Calculated properties

Y- and W-codoped o-ZrO2 (Pca2₁), Y at 6.25% and W at 3.12% of the cation sublattice, no applied stress, one quasirandom Zr29Y2WO64 supercell, single-domain homogeneous reversal, Pbcm-mediated, O crossing from one side of the cation planes to the other / r²SCAN+rVV10 / V‡ per cation site 33.28 Å3 / theoretical energy band gap (at the transition state) 2.95 eV
β-Ga2O3 [C2/m], N–Li complex (N_{O}–Li_{Ga}), charge +2, spin 1/2, on the Ga site with 4 O at a mean 1.84 Å and the O site with 3 Ga at a mean 1.87 Å, about C1 symmetry, nucleus: Li with 4 O at 1.73 to 2.12 Å, 1 N at 2.15 Å and 1 Ga at 2.42 Å, part of the defect, 2.15 Å from the atom with the most spin / r²SCAN on HSE06 geometries / isotropic hyperfine constant a(⁷Li) -6.76 MHz / dipolar HFCC A_dip of ⁷Li (A∥ = A_iso + 2A_dip) 2.24 MHz / quadrupole coupling constant χ(⁷Li) 0.23 MHz / local spin population from Voronoi analysis 0.018 electrons
bare Mo(110) surface, ordered monolayer of the thiol C6HF5S (R-SH → RS* + ½ H2, R = pentafluorophenyl) / rev-vdW-DF2 (remark: not checked against measurements; a small difference, which magnifies errors) / differential reaction energy per molecule from 3.58 to 4.09 molecules/nm² (negative = favorable) -2.4 eV
conversion of the ring species cyclo[C(CHC)CH(O)CHCHCH]* to cyclo[C(CHC)CH(O)CHCCH]* with release of H* onto Rh(100) / harmonic transition-state theory on rev-vdW-DF2 (remark: this method missed its lab check on barriers) / 200 °C forward rate constant, log10(k/s⁻¹) 4.9 / 300 °C forward rate constant, log10(k/s⁻¹) 6.4 / 400 °C forward rate constant, log10(k/s⁻¹) 7.5 / lg(k_rev/s⁻¹) at 300 °C, site-normalised, unit coverages 9.1
Si dangling bond (three O back bonds) near the SiO2/Si(001) interface (model 2), 2.6 Å into the amorphous SiO2 from interface 1, total charge 0, reaction: Si• + HF → Si-F + H / HISS (remark: one path at one site in one model; may include a change elsewhere in the stack; not checked against measurements) / reaction energy from isolated reactants to isolated products -1.18 eV
bare Al(111), O atom (bonded to H and C, and to Al of the surface) of intact adsorbed hexafluoroacetylacetone (enol), coverage 0.91 per nm² / RPBE ΔSCF on r²SCAN+rVV10 geometries (remark: not checked against measurements) / core-level O 1s binding-energy shift (relative to O bonded to H and C in gaseous Hhfac, after adding the adsorbate-free surface's work function) -2.52 eV
alpha-Al2O3 [R-3c], Si–La complex (Si_{Al}–La_{Al}), charge 0, spin 1/2, about C1 symmetry, nucleus: O with 2 Al at 1.71 to 1.80 Å and 1 La at 2.09 Å, 2.35 Å from the atom with the most spin / r²SCAN on HSE06 geometries (remark: this charge is never the stable one; in a test radical the isotropic part was over 25% off the all-electron value) / isotropic ¹⁷O hyperfine constant A_iso -107 MHz / electron–nuclear dipolar coupling constant T for ¹⁷O (A∥ = A_iso + 2T) -14.1 MHz
bixbyite In2O3, F–Mo complex (F_{i}–Mo_{In}), charge +1, spin 1/2, on the In site with 6 O at a mean 2.19 Å, about C1 symmetry, nucleus: F with 1 Mo at 2.07 Å, 2 In at 2.21 to 2.37 Å and 2 O at 2.30 to 2.36 Å, part of the defect, 2.07 Å from the atom with the most spin / HSE / local spin population from Voronoi analysis 0.018 electrons / p-projected spin magnetization within the atom's PAW sphere 0.003 electrons
wurtzite GaN [P63mc], As on N's site next to interstitial N, net spin 0 μB at charge +1 and 1 μB at charge 0, in a metastable form at charge +1 / r²SCAN (remark: the pair isn't bound at some charges; such values missed their lab check) / E(q = +1, Req of q = 0) − E(q = +1, Req of q = +1) 0.41 eV / HR factor, q = +1, starting at the q = 0 geometry 8.1 / effective vibrational quantum ħΩ at charge +1 along the generalized coordinate Q between charge states +1 and 0 40 meV / E(q = 0, Req of q = +1) − E(q = 0, Req of q = 0) 0.43 eV / HR factor, q = 0, starting at the q = +1 geometry 8.4 / effective vibrational quantum ħΩ at charge 0 along the generalized coordinate Q between charge states +1 and 0 43 meV
Si, Zn–Sn complex (Zn_{Si}–Sn_{Si}), total magnetic moment 1 μB for q = -1 and 0 μB for q = -2 / HSE (remark: from an extrapolated curve; such barriers missed their lab check, and real ones can be far lower) / classical hole trapping barrier from configuration-coordinate potential energy curves, defect charge -2 before capture 1.87 eV
amorphous mixed oxide of indium, gallium and zinc in the atomic proportions 3:1:1, O atom (bonded to 3 In and 1 Zn at 2.00 to 2.33 Å), pristine, quenched model 7 / HSE06 on r²SCAN geometries (remark: such values missed their lab check; a learned potential made the glass) / C_Q (e²qQ/h) of ¹⁷O 1.19 MHz
polar o-HfO2 with 6.25% of the cations replaced by Y and 1.56% of the O sites left vacant as compensation, epitaxial constraint: polar phase (111), biaxial strain 0%, orientation of lowest energy for this phase, 1 SQS, Hf30Y2O63 / r²SCAN+rVV10 / effective CN of Y 6.4 / average first-shell bond length of Y 2.255 Å / effective CN of Hf 6.7 / average first-shell bond length of Hf 2.130 Å / effective CN of O 3.4 / average first-shell bond length of O 2.133 Å
amorphous SiO2 surface at a coverage of 4.1 OH per nm², C atom (in C4H10AlO; bonded to 3 H and Al) of the adsorbed product of the step O-H* + AlMe2(OiPr) → O-AlMe(OiPr)* + CH4, at a coverage of 0.69/nm² / HSE06 ΔSCF on r²SCAN+rVV10 geometries (remark: not checked against measurements; one small patch, and a learned potential made the glass; the surface is metastable, as it has a lower form; the product may have lower forms) / C 1s XPS chemical shift vs. gas-phase DMAI (its C bonded to 3 H and Al) -0.46 eV
ordered Hf0.5Zr0.5O2 [Pc], Ti–Al complex (Ti_{Hf}–Al_{Zr}), polar orthorhombic phase, Hf and Zr in alternate (001) planes, charge -1, atom: Ti with 7 O at 1.89 to 2.62 Å, part of the defect / PBEsol ΔSCF on r²SCAN geometries (remark: such values missed their lab check, which had only other elements) / Ti 2p core-level shift with respect to Ti_Hf in the 0 charge state -0.37 eV
amorphous mixed oxide of indium, gallium and zinc in the atomic proportions 1:3:2, O atom (bonded to 1 In and 2 Ga; 2.73 Å from the defect) at interstitial H (charge -1; as H on metal; nearest metals Zn at 1.8 Å, In at 2.0 Å, Zn at 2.6 Å, Ga at 2.8 Å and Ga at 2.9 Å) / r²SCAN (remark: not checked against measurements; a learned potential made the glass; usually not the lowest form at this charge; without the cell's charged background, about 0.2 eV higher per unit of positive charge; with the core hole its sign may differ) / initial-state O 1s binding energy relative to the average for oxygen in the defect-free film -0.20 eV / defect-induced initial-state shift in the O 1s binding energy of the same atom -0.32 eV
NiCp2 adsorbed on Al-terminated Ni2Al3(10-11) / RPBE//rev-vdW-DF2 (remark: the same calculation in rev-vdW-DF2 missed its lab check on binding energies) / adsorption free energy in the harmonic approximation at 200 °C and 10 Pa 0.56 eV / adsorption free energy in the harmonic approximation at 300 °C and 10 Pa 0.84 eV / adsorption free energy in the harmonic approximation at 400 °C and 10 Pa 1.13 eV
bare Ru(10-10) surface, ordered monolayer of the carboxylic acid C9H18O2 (R-COOH → RCOO* + ½ H2, R = octyl), grafting density 3.49 molecules/nm², 2 per simulation cell / optB88-vdW on rev-vdW-DF2 geometries (remark: not checked against measurements) / average reaction energy per adsorbate (uncoated surface and gas as reference, negative = favourable) -2.71 eV
diamond (C), C–As complex (C_{i}–As_{C}), charge 0, spin 1/2, about Cs symmetry, nucleus: As with 5 C at 1.79 to 2.01 Å, part of the defect, 2.41 Å from the atom with the most spin / HSE (remark: its atoms moved far from the named sites; the isotropic part lacks core polarization; in a test radical the isotropic part was over 25% off the all-electron value) / ⁷⁵As isotropic hfcc 3.81 MHz / ⁷⁵As anisotropic hyperfine constant b (A∥ = a + 2b) 0.77 MHz
thermal ALD of HfSi on Si-terminated HfSi(210) (axes b < c < a) from HfCp2Cl2, then SiH2I2, doses: 10 Pa for 2 s then 100 Pa for 10 s, with 5 s purges / a mean-field microkinetic model on rev-vdW-DF2 (worse than guessing on published processes) (remark: this model missed its lab check; the model has no sink for the precursor's carbon, so any that stays limits growth; no growth of HfSi, with solid C favoured; that may be false, as this functional puts deposition too far uphill) / net Hf loading per cycle at T = 400 °C 0.00 atoms/nm² / net Si loading per cycle at T = 400 °C 0.00 atoms/nm²
Si3N4 [P31c], α-Si3N4-type structure, sheared in the [11-20] direction on (0001) planes, other five stress components relaxed / RPBE (remark: the indices depend on the axes' setting, which may be turned 180° about c from the usual one) / Cauchy shear stress τ under 1.4% shear deformation 1.73 GPa / Cauchy shear stress τ under 3.5% shear deformation 4.32 GPa / Cauchy shear stress τ under 7% shear deformation 8.64 GPa / Cauchy shear stress τ under 10.5% shear deformation 12.9 GPa / Cauchy shear stress τ under 14% shear deformation 17.2 GPa / Cauchy shear stress τ under 17.5% shear deformation 21.5 GPa
GaAs [F-43m], oxygen on an arsenic site at an antiphase domain boundary lying on (110), translated along the interface relative to the ideal geometry, total charge +1 / r²SCAN (VASP) (remark: not checked against measurements; the reference site may not be converged; the charge may not stay on the guest) / E_seg at the site nearest the fault plane, negative for binding -0.053 eV / E_seg at the most stable site near the fault, negative for binding -0.237 eV
pristine AlN(10-10), ordered monolayer of the phosphonic acid C18H39O3P (R-PO(OH)2 → RPO3H* + H*, R = octadecyl, H* on a surface anion) / r²SCAN+rVV10 on rev-vdW-DF2 geometries (remark: not checked against measurements; a small difference, which magnifies errors; at one density or more, protons moved, so the layer isn't quite the equation's product; at one density or more, the molecules pull a cation off the surface, and may etch it) / differential reaction energy per molecule from 3.24 to 4.32 molecules/nm² (negative = favorable) -5.3 eV
CH3O* dissociation to HCHO* + H* on the (110) face of Al-terminated D0₂₃ (ZrAl3-type) ZrAl3 / r²SCAN+rVV10//rev-vdW-DF2 (remark: not checked against measurements) / reaction energy at infinite separation of the adsorbed species 0.98 eV
(100) germanium substrate, originally bare with buckled dimers in a p(2×2) pattern, that has taken up 12.5 × 10¹⁴ F atoms cm⁻², recoil ejection of GeF from the surface, one trajectory at a recoil energy of 5.754 eV, collective outward-normal kick to GeF, 2 Ge-Ge and 2 Ge-F surface bonds, Ge 1.73 Å below the highest atom, 1.28 nm² cell, 0 K / r²SCAN molecular dynamics / net restoring force F acting on the recoiling GeF at 15.71 fs 3.17 eV/Å / net restoring force F acting on the recoiling GeF at 33.33 fs 2.14 eV/Å / net restoring force F acting on the recoiling GeF at 52.95 fs 0.60 eV/Å / net restoring force F acting on the recoiling GeF at 75.83 fs 0.61 eV/Å / net restoring force F acting on the recoiling GeF at 98.71 fs 0.77 eV/Å / net restoring force F acting on the recoiling GeF at 121.6 fs 0.62 eV/Å
polar o-HfO2 with 12.5% of the cations replaced by Al and 3.12% of the O sites left vacant as compensation, (111) epitaxial film, biaxial strain of 0%, alloy modelled by one Hf28Al4O62 SQS, spatially uniform switching by oxygen transit through the metal planes, via Pbcm / r²SCAN+rVV10 (remark: a more distorted form of the stress-free polar phase is lower) / mean anion–cation relative displacement 0.872 Å / effective charge per anion over the polarisation reversal path -2.03 e
4H-SiC [P63mc], B on C's site next to Ge on Si's site, 4H polytype, charge 0, spin 1/2, on the hexagonal site of Si and the quasi-cubic site of C, about C1 symmetry, nucleus: C with 4 Si at 1.89 Å, 6.2 Å from the atom with the most spin / PBEsol on HSE06 geometries / A_iso(¹³C) 3.74 MHz / axial component b of the carbon-13 hyperfine tensor (A∥ = a + 2b) 6.45 MHz / local spin population from Voronoi analysis 0.057 electrons
aqueous-phase rupture of the Zr–N linkage in ZrF3-NH2, a molecular model of surface-oxidised zirconium nitride, by HF together with H3O⁺, route starting with metal binding of the new group, in 1 M pre-associated etchant with 3 extra explicit solvent waters / PBE0-D3(BJ)/SMD//B3LYP-D4 (remark: this method missed its lab check; the metal has fewer neighbors than in many solids, so may react far more easily than its film; the metal may hold too few waters; ωB97M-V's barriers on metals are below measured ones) / Gibbs free energy of activation ΔG‡ at 25 °C for the greatest climb from the reactants or any previously reached minimum 57.5 kJ/mol / log10(k_Eyring/s⁻¹) per bond at 25 °C with 1 mol/L pre-associated etchant 2.7
bixbyite Y2O3, Zr–Ca complex (Zr_{Y}–Ca_{Y}), charge -1, spin 1/2, on the Y site with 6 O at a mean 2.28 Å and the Y site with 6 O at a mean 2.28 Å, about C1 symmetry, nucleus: O with 1 Zr at 2.15 Å and 3 Y at 2.24 to 2.34 Å, 2.15 Å from the atom with the most spin / HSE / smallest-magnitude principal value of the ¹⁷O hyperfine tensor -8.15 MHz / ¹⁷O principal hyperfine coupling constant (middle by magnitude) -8.26 MHz / principal component of A(¹⁷O) with the largest absolute value -23.5 MHz / core spin-polarisation contribution to A_iso(¹⁷O) 3.26 MHz
amorphous InGaZnO4 of low density (4.75 g/cm³), mean spectrum of 64 random O atoms, defect-free, 1 eV broadening, energy scale calibrated to ZnO's measured peak / r²SCAN with half a core hole (remark: not checked against measurements; a learned potential made the glass) / O K-edge XANES peak cross-section (only peak) 0.95 Mb
bare In0.5Ga0.5As(110), etch step *Ga + *AsH2 + HCl(g) → *Ga-Cl + AsH3(g) (HCl turning AsH2 into AsH3, with its Cl going to Ga; once the site has reacted with 2 HCl), 1.46 nm² cell / HSE06-D3(BJ)//r²SCAN+rVV10 (remark: not checked against measurements; a barrierless path may exist; a lower path may exist; the alloy is an ordered stand-in) / activation energy Ea with respect to the adsorbed reactant state 0.89 eV / ETS (relative to separated reactants) 0.29 eV / reverse barrier height measured from the adsorbed product state 0.35 eV
hydroxylated (001) face of anatase-phase TiO2 bearing 4.7 terminal OH groups per square nanometer, Ti atom (in ClHOTi; bonded to O and Cl, and to 2 O of the surface) of the adsorbed product of the step (O)2TiCl2* + H2O → (O)2TiCl(OH)* + HCl (earlier: TiCl4 binds at O-H and loses Cl as HCl, then the grafted group loses Cl as HCl to another O-H), at a coverage of 0.78/nm² / r²SCAN on r²SCAN+rVV10 geometries (remark: the real surface's full reconstruction is left out; the product may have lower forms) / ground-state Bader charge of Ti 2.20 e / final-state Bader charge of Ti, including the core-hole charge 2.00 e / Bader electrons gained by the adsorbate upon core-hole creation (overestimates the charge transfer) 0.69
amorphous gallium zinc oxide with an atomic Ga:Zn ratio of 1:5, O atom (neighbours Ga at 1.87 Å (which has 4 O), Zn at 1.99 Å (4 O), Zn at 2.01 Å (3 O), Zn at 2.05 Å (5 O); 3.15 Å from the defect) at an O vacancy holding one H (charge +1; as H on metal; the missing O was bonded to 2 Ga and 1 Zn; nearest metals Ga at 1.7 Å, Zn at 2.0 Å, Ga at 2.9 Å, Zn at 3.1 Å and Ga at 3.4 Å) / LAK on r²SCAN geometries (remark: such values missed their lab check; a learned potential made the glass) / C_Q (e²qQ/h) of ¹⁷O 1.48 MHz / quadrupolar asymmetry parameter ηQ 0.08